Computed values

1. GeSi₂ (112̄0) (space group P3m1, trigonal), H-terminated 7.8 Å slab: HSE06@PBE electron affinity 3.17 eV
2. ScInSb2Te6, neutral In-on-Sb antisite (site 1 of 2) in a sheet, 20-atom cell: DFT-PBE (remark: doubtful) electron affinity 4.71 eV
3. MgZn₂Te₃ (magnesium zinc telluride), (100) film, t_film ≈ 11 Å, surface ∥ parent {110}_cubic, outermost Te → S: DFT-PBEsol electron affinity 4.07 eV
4. HfO₂ (hafnium oxide), (100) film, about 9 Å thick, with tin in place of the outermost hafnium: hybrid DFT (HSE06) electron affinity 4.48 eV
5. orthorhombic MgGeN2 (space group Pna21), (010) surface, 16.6 Å film: DFT-PBE electron affinity 3.34 eV
6. HgMg₂SeTe₂ (100) (space group Imm2, orthorhombic), d_slab = 4.5 Å: HSE06@PBE electron affinity 3.38 eV
7. CsKSnCl₆ (cesium potassium tin chloride) (space group F4̄3m, cubic), (110)-oriented surface, d_slab = 14.9 Å: PBE+D3(BJ) electron affinity 4.71 eV
8. AlAs (aluminum arsenide), (110)-oriented surface, d_slab = 6.0 Å: PBE+D3 electron affinity 5.08 eV; vs observed: AlAs (F-43m): electron affinity = 3.5 eV (approximate value)
9. GaIn₃Se₃Te (space group Cm, monoclinic), sheet, 1L: optB88-vdW (remark: doubtful) electron affinity 4.55 eV
10. Ga₂In₄SSe₅, neutral selenium-site vacancy (V_Se) (site 4 of 5) in a sheet, supercell of 36 atoms: DFT-PBEsol (remark: doubtful) electron affinity 4.81 eV
11. SnGe₂ (tin germanide) (space group P3m1, trigonal), (112̄0)-oriented surface, H-terminated 6.4 Å slab: DFT-PBEsol electron affinity 3.62 eV
12. 3C-CSi (110) (space group F4̄3m, cubic), H-terminated 7.7 Å slab: DFT-PBE electron affinity 2.94 eV
13. MgTe₃ (magnesium telluride) (space group P4̄2₁m, tetragonal), (100)-oriented surface, d_slab = 7.8 Å: DFT-PBEsol (remark: doubtful: the cells may differ in a second way, such as a distortion that only some of them made, so their differences needn't come from the stated change) electron affinity 4.61 eV
14. Hf₃ZrSe₈ (hafnium zirconium selenide) (space group C2/m, monoclinic), sheet, 1L: DFT (LDA) electron affinity 5.32 eV
15. MgZnO₂ (magnesium zinc oxide) (space group P4/mmm, tetragonal), (110)-oriented surface, d_slab = 10.6 Å: DFT (LDA) electron affinity 3.60 eV
16. Sc₂InGaN₄ (scandium indium gallium nitride) (space group P2₁/m, monoclinic), (010)-oriented surface, d_slab = 7.9 Å: DFT (r2SCAN) electron affinity 3.14 eV